We ran r2SCAN shifted to the HSE06 gap on the potassium cobalt sulfide K2Co3S4 (space group Fmmm, no. 69) and found that its RI (long-wavelength limit) is 2.51, its high-frequency dielectric constant is 6.28, its n(589 nm) is 2.79, its optical birefringence (λ → ∞) is 0.336, its birefringence at a wavelength of 589 nm is 0.528 and its direct absorption edge (α = 1 μm⁻¹) is 2.91 eV.

We ran r2SCAN shifted to the HSE06 gap on the potassium erbium molybdenum oxide KErMo2O8 (space group Pbcn, no. 60) and found that its RI (long-wavelength limit) is 1.95, its high-frequency dielectric constant is 3.79, its n(589 nm) is 1.99, its optical birefringence (λ → ∞) is 0.018, its birefringence at a wavelength of 589 nm is 0.016 and its reciprocal dispersive power is 29. Experiment gives it a refractive index of 1.877 (at 589 nm).

When the lithium dysprosium thulium selenide Li3Dy2TmSe6 (space group C2/m, no. 12) is calculated with r2SCAN shifted to the HSE06 gap, the RI (long-wavelength limit) is 2.46, the high-frequency dielectric constant is 6.07, the n(589 nm) is 2.63, the optical birefringence (λ → ∞) is 0.110, the birefringence at a wavelength of 589 nm is 0.150 and the direct absorption edge (α = 1 μm⁻¹) is 3.56 eV.

We ran r2SCAN shifted to the HSE06 gap on the sodium indium chromium selenide Na2InCrSe4 (space group P2/m, no. 10) and found that its RI (long-wavelength limit) is 2.68, its high-frequency dielectric constant is 7.18, its n(589 nm) is 3.22, its optical birefringence (λ → ∞) is 0.244, its birefringence at a wavelength of 589 nm is 0.469 and its direct absorption edge (α = 1 μm⁻¹) is 2.07 eV.

We ran r2SCAN+rVV10 shifted to the HSE06 gap on the rubidium silver zinc selenide RbAgZnSe2 (space group Cmme, no. 67) and found that its RI (long-wavelength limit) is 2.31, its high-frequency dielectric constant is 5.34, its n(589 nm) is 2.46, its optical birefringence (λ → ∞) is 0.092, its birefringence at a wavelength of 589 nm is 0.119 and its direct absorption edge (α = 1 μm⁻¹) is 3.15 eV.

When C4H16Cl6N2Ti (space group Pnnm, no. 58) is calculated with r2SCAN+rVV10 shifted to the HSE06 gap, the RI (long-wavelength limit) is 1.75, the high-frequency dielectric constant is 3.05, the n(589 nm) is 1.80, the optical birefringence (λ → ∞) is 0.018, the birefringence at a wavelength of 589 nm is 0.025 and the reciprocal dispersive power is 17.

We ran r2SCAN+U shifted to the HSE06 gap on Cs3V4O14Te2Cl (space group Pnnm, no. 58) and found that its RI (long-wavelength limit) is 1.88, its high-frequency dielectric constant is 3.52, its n(589 nm) is 1.93, its optical birefringence (λ → ∞) is 0.071, its birefringence at a wavelength of 589 nm is 0.087 and its reciprocal dispersive power is 21.

We ran r2SCAN+rVV10 shifted to the HSE06 gap on VCsPS5 (space group P-1, no. 2) and found that its RI (long-wavelength limit) is 2.39, its high-frequency dielectric constant is 5.70, its n(589 nm) is 2.36, its optical birefringence (λ → ∞) is 0.422, its birefringence at a wavelength of 589 nm is 0.153 and its direct absorption edge (α = 1 μm⁻¹) is 1.59 eV.

We ran r2SCAN+rVV10 shifted to the HSE06 gap on AlLiTeSe (space group Cc, no. 9) and found that its RI (long-wavelength limit) is 2.31, its high-frequency dielectric constant is 5.33, its n(589 nm) is 2.43, its optical birefringence (λ → ∞) is 0.040, its birefringence at a wavelength of 589 nm is 0.054 and its reciprocal dispersive power is 14.

We ran r2SCAN shifted to the HSE06 gap on BaSi2O5 (space group Pnma) and found that its RI (long-wavelength limit) is 1.61, its high-frequency dielectric constant is 2.58, its n(589 nm) is 1.62, its optical birefringence (λ → ∞) is 0.023, its birefringence at a wavelength of 589 nm is 0.023 and its reciprocal dispersive power is 71. When it is measured, the refractive index is 1.617 (sanbornite (β, orthorhombic), at 589 nm, single value for biaxial crystal).

When Ca4MgF10 (space group I4/m) is calculated with r2SCAN shifted to the HSE06 gap, the RI (long-wavelength limit) is 1.46, the high-frequency dielectric constant is 2.13, the n(589 nm) is 1.47, the optical birefringence (λ → ∞) is 0.000, the birefringence at a wavelength of 589 nm is 0.000 and the reciprocal dispersive power is 110.

When the cerium vanadium iodide CeVI6 (space group P-31m, no. 162) is calculated with r2SCAN+U+rVV10 shifted to the HSE06 gap, the RI (long-wavelength limit) is 2.62, the high-frequency dielectric constant is 6.86, the n(589 nm) is 2.25, the optical birefringence (λ → ∞) is 0.607, the birefringence at a wavelength of 589 nm is 0.194 and the direct absorption edge (α = 1 μm⁻¹) is 0.64 eV.

When Pb3O2(SO4) (space group Cmcm) is calculated with r2SCAN+rVV10 shifted to the HSE06 gap, the RI (long-wavelength limit) is 1.99, the high-frequency dielectric constant is 3.97, the n(589 nm) is 2.05, the optical birefringence (λ → ∞) is 0.037, the birefringence at a wavelength of 589 nm is 0.040 and the reciprocal dispersive power is 24.

We ran r2SCAN+rVV10 shifted to the HSE06 gap on C26H34I2N6Ni (space group P-1) and found that its RI (long-wavelength limit) is 1.76, its high-frequency dielectric constant is 3.10, its n(589 nm) is 1.80, its optical birefringence (λ → ∞) is 0.184, its birefringence at a wavelength of 589 nm is 0.205 and its reciprocal dispersive power is 25.

When AuLaOS (space group Cmme, no. 67) is calculated with r2SCAN shifted to the HSE06 gap, the RI (long-wavelength limit) is 2.72, the high-frequency dielectric constant is 7.41, the n(589 nm) is 2.97, the optical birefringence (λ → ∞) is 0.274, the birefringence at a wavelength of 589 nm is 0.374 and the direct absorption edge (α = 1 μm⁻¹) is 1.73 eV.

When Ca3CrN4 (space group Pmn21) is calculated with r2SCAN shifted to the HSE06 gap, the RI (long-wavelength limit) is 2.38, the high-frequency dielectric constant is 5.67, the n(589 nm) is 2.57, the optical birefringence (λ → ∞) is 0.087, the birefringence at a wavelength of 589 nm is 0.121 and the reciprocal dispersive power is 8.3.

When ordered In0.5Ga0.5N (space group I-42d, no. 122) is calculated with r2SCAN shifted to the HSE06 gap, the RI (long-wavelength limit) is 2.47, the high-frequency dielectric constant is 6.09, the n(589 nm) is 2.61, the optical birefringence (λ → ∞) is 0.017, the birefringence at a wavelength of 589 nm is 0.043 and the direct absorption edge (α = 1 μm⁻¹) is 1.54 eV.

When K7(P6O18)(NO3)·H2O (space group P1, no. 1) is calculated with r2SCAN shifted to the HSE06 gap, the RI (long-wavelength limit) is 1.51, the high-frequency dielectric constant is 2.29, the n(589 nm) is 1.52, the optical birefringence (λ → ∞) is 0.053, the birefringence at a wavelength of 589 nm is 0.056 and the reciprocal dispersive power is 77.

We ran r2SCAN shifted to the HSE06 gap on the lithium actinium rhodium oxide LiAc4RhO8 (space group Cmmm, no. 65) and found that its RI (long-wavelength limit) is 2.12, its high-frequency dielectric constant is 4.51, its n(589 nm) is 2.22, its optical birefringence (λ → ∞) is 0.176, its birefringence at a wavelength of 589 nm is 0.230 and its direct absorption edge (α = 1 μm⁻¹) is 1.86 eV.

We ran r2SCAN+rVV10 shifted to the HSE06 gap on the calcium bismuth nitride Ca3BiN (space group P63/mmc, no. 194) and found that its RI (long-wavelength limit) is 3.09, its high-frequency dielectric constant is 9.54, its n(589 nm) is 3.55, its optical birefringence (λ → ∞) is 0.297, its birefringence at a wavelength of 589 nm is 0.324 and its direct absorption edge (α = 1 μm⁻¹) is 1.08 eV.

When C26H24CoN2O12 (space group P-1, no. 2) is calculated with r2SCAN+rVV10 shifted to the HSE06 gap, the RI (long-wavelength limit) is 1.71, the high-frequency dielectric constant is 2.92, the n(589 nm) is 1.74, the optical birefringence (λ → ∞) is 0.336, the birefringence at a wavelength of 589 nm is 0.379 and the reciprocal dispersive power is 26.

We ran r2SCAN+rVV10 shifted to the HSE06 gap on the sodium thallium indium bromide NaTl2In3Br6 (space group C2/m, no. 12) and found that its RI (long-wavelength limit) is 2.26, its high-frequency dielectric constant is 5.12, its n(589 nm) is 2.45, its optical birefringence (λ → ∞) is 0.028, its birefringence at a wavelength of 589 nm is 0.033 and its direct absorption edge (α = 1 μm⁻¹) is 2.47 eV.

We ran r2SCAN shifted to the HSE06 gap on the strontium bismuth aluminum oxide Sr2BiAlO6 (space group I4/m, no. 87) and found that its RI (long-wavelength limit) is 2.05, its high-frequency dielectric constant is 4.19, its n(589 nm) is 2.15, its optical birefringence (λ → ∞) is 0.009, its birefringence at a wavelength of 589 nm is 0.019 and its direct absorption edge (α = 1 μm⁻¹) is 2.87 eV.

We ran r2SCAN+rVV10 shifted to the HSE06 gap on C23H38N2O (space group C2, no. 5) and found that its RI (long-wavelength limit) is 1.61, its high-frequency dielectric constant is 2.60, its n(589 nm) is 1.63, its optical birefringence (λ → ∞) is 0.042, its birefringence at a wavelength of 589 nm is 0.045 and its reciprocal dispersive power is 63.

We ran r2SCAN+U shifted to the HSE06 gap on the rubidium barium vanadium fluoride RbBa2V2F11 (space group I4/mmm, no. 139) and found that its RI (long-wavelength limit) is 1.49, its high-frequency dielectric constant is 2.22, its n(589 nm) is 1.50, its optical birefringence (λ → ∞) is 0.023, its birefringence at a wavelength of 589 nm is 0.024 and its reciprocal dispersive power is 77.

When β-MgCl2 is calculated with r2SCAN+rVV10 shifted to the HSE06 gap, the RI (long-wavelength limit) is 1.71, the high-frequency dielectric constant is 2.93, the n(589 nm) is 1.73, the optical birefringence (λ → ∞) is 0.024, the birefringence at a wavelength of 589 nm is 0.025 and the reciprocal dispersive power is 53. When MgCl2 (chloromagnesite) is measured, the refractive index is 1.675 (at 589 nm, anisotropic crystal).

When C16H34N6O4S2 (space group P-1, no. 2) is calculated with r2SCAN+rVV10 shifted to the HSE06 gap, the RI (long-wavelength limit) is 1.71, the high-frequency dielectric constant is 2.92, the n(589 nm) is 1.75, the optical birefringence (λ → ∞) is 0.276, the birefringence at a wavelength of 589 nm is 0.326 and the reciprocal dispersive power is 25.

We ran r2SCAN+U shifted to the HSE06 gap on Mn3Cr3O8 (space group C2/m) and found that its RI (long-wavelength limit) is 2.10, its high-frequency dielectric constant is 4.42, its n(589 nm) is 2.17, its optical birefringence (λ → ∞) is 0.075, its birefringence at a wavelength of 589 nm is 0.082 and its direct absorption edge (α = 1 μm⁻¹) is 2.74 eV.

We ran r2SCAN shifted to the HSE06 gap on Ga2TiO5 (space group P21) and found that its RI (long-wavelength limit) is 2.00, its high-frequency dielectric constant is 3.99, its n(589 nm) is 2.04, its optical birefringence (λ → ∞) is 0.034, its birefringence at a wavelength of 589 nm is 0.037 and its reciprocal dispersive power is 32.

We ran r2SCAN shifted to the HSE06 gap on the magnesium gallium oxide MgGa2O4 (space group Cm, no. 8) and found that its RI (long-wavelength limit) is 1.82, its high-frequency dielectric constant is 3.32, its n(589 nm) is 1.85, its optical birefringence (λ → ∞) is 0.010, its birefringence at a wavelength of 589 nm is 0.009 and its reciprocal dispersive power is 46. As measured, MgGa2O4 (spinel, Fd-3m) has a refractive index of 2 (single crystal, at 300 nm, ellipsometry).

We ran r2SCAN+rVV10 shifted to the HSE06 gap on Y(NO3)3 (space group P21/c) and found that its RI (long-wavelength limit) is 1.69, its high-frequency dielectric constant is 2.87, its n(589 nm) is 1.72, its optical birefringence (λ → ∞) is 0.125, its birefringence at a wavelength of 589 nm is 0.133 and its reciprocal dispersive power is 38.

When the rubidium bismuth bromide RbBi2Br7 (space group P-1, no. 2) is calculated with r2SCAN shifted to the HSE06 gap with spin–orbit coupling, the RI (long-wavelength limit) is 2.20, the high-frequency dielectric constant is 4.83, the n(589 nm) is 2.40, the optical birefringence (λ → ∞) is 0.042, the birefringence at a wavelength of 589 nm is 0.056 and the reciprocal dispersive power is 6.1.